{"compound": "TiNb2O6", "space_group": "P321, No. 150", "method": "PBEsol+U", "remark": "without LO-TO splitting", "ω_max(Γ) [1/cm]": 792}
{"compound": "Ba4AlSi3", "space_group": "Pmm2, No. 25", "method": "r2SCAN meta-GGA", "rms Fermi velocity [10⁵ m/s]": 3.44, "unscreened plasma frequency along a [eV]": 2.41, "plasma frequency along the b axis [eV]": 1.58, "plasma frequency for light polarized along c [eV]": 0.51}
{"compound": "TaMn3", "space_group": "Fm-3m, No. 225", "system": "(3 3 1) surface plane", "method": "r2SCAN meta-GGA", "WF [eV]": 4.04}
{"compound": "FeCo5Al4", "space_group": "R-3m", "system": "double counting: fixed, bands: r2scan, kelvin: 600", "method": "r2SCAN+DMFT at 600 K with a fixed double counting", "sensitivity of the electrical resistivity to a factor-of-ten decrease in the assumed scattering rate [%]": 26, "thermoelectric power factor S²σ of the paramagnetic phase at 600 K from DMFT [μW/(cm K²)]": 3.6, "electronic thermal conductivity κe in the paramagnetic state at 600 K from DMFT [W/(m K)]": 7.7}